Calculations on the recoil ejection of Ta from the surface of clean TaC(100) (tantalum at a depth of 0.18 Å from the slab's highest atom, attached through 5 Ta–C bonds, recoiling perpendicularly outward, 0 K, 0.79 nm² cell) with DFT (r2SCAN) yield a pre-kick mean Ta-C bond length to the surface of 2.21 Å, a pre-recoil Bader charge Q$_B$ of the Ta that receives the kick of 1.86 e and a mean Bader charge ⟨q_C⟩ of its bonding partners before the recoil of -1.84 e.